First-principles data

Task: estimate the GGA-PBE result for Ba2OTe2 (Immm).
Answer: magnetic moment per atom 0.00 Bohr magnetons per atom